DFT results

ordered WS₁.₅Se₀.₅, two-dimensional (2D) nanosheet, biaxially strained in plane by +2% / DFT (PBE) / average electron effective mass: 0.30 m_0